First-principles data

At the r²SCAN+rVV10 level, Sr5Bi2Sb2 (space group #64) shows a bulk over shear modulus of 1.87, a longitudinal sound speed of 3.24 km/s, a transverse sound speed of 1.81 km/s, a mean sound speed of 2.02 km/s, a Debye temperature of 182 K and a minimum lattice thermal conductivity of 0.35 W/(m K).

At the r2SCAN meta-GGA level, Zr6ZnIn (space group #123) (remark: metallic, and in good metals electrons carry most of the heat) shows a bulk over shear modulus of 1.92, a longitudinal sound speed of 4.86 km/s, a transverse sound speed of 2.69 km/s, a mean sound speed of 3.00 km/s, a Debye temperature of 322 K and a minimum lattice thermal conductivity of 0.74 W/(m K).

At the r2SCAN meta-GGA level, SnF4 (space group #141) shows a bulk over shear modulus of 1.87, a longitudinal sound speed of 5.07 km/s, a transverse sound speed of 2.83 km/s, a mean sound speed of 3.15 km/s, a Debye temperature of 412 K and a minimum lattice thermal conductivity of 1.2 W/(m K).

At the r²SCAN+rVV10 level, GaPSe4 (space group #14) shows a bulk over shear modulus of 2.16, a longitudinal sound speed of 2.52 km/s, a transverse sound speed of 1.35 km/s, a mean sound speed of 1.51 km/s, a Debye temperature of 151 K and a minimum lattice thermal conductivity of 0.33 W/(m K).